| Formula | Symmetry | Theory | Result |
|---|---|---|---|
| hexagonal Ca₂TiIr₃ | P6₃/mmc | r2SCAN | Ti 3d orbital occupancy per atom 2.8; mean energy of the filled titanium 3d states measured from the Fermi level -2.34 eV; Ir 5d orbital occupancy per atom 8.3; mean energy of the filled iridium 5d states measured from the Fermi level -2.60 eV |
| orthorhombic BeHCl | Cmc2₁ | r2SCAN+rVV10 shifted to the HSE06 gap | n∞ 1.71; high-frequency relative permittivity 2.94; 589 nm refractive index 1.74; long-wavelength birefringence 0.071; Δn(589 nm) 0.073; Abbe coefficient 50 |
| orthorhombic Ba₂MgTe₃ | Pnma | r2SCAN+rVV10 | electron DOS effective mass 0.44 m_e; effective conduction band density of states (300 K) 7.3e+18 cm^-3; energy of the next conduction band above the lowest one 0.13 eV; effective mass (holes) 0.98 m_e; hole density-of-states effective mass 1.1 m_e; hole effective density of states (Nv) at 300 K 3e+19 cm^-3 |
| tetragonal Ba₂RhAgGa | P4/nmm | r2SCAN | imaginary part of the interband dielectric function at 3 eV 6.8; imaginary part of the interband dielectric function at 5 eV 2.7 |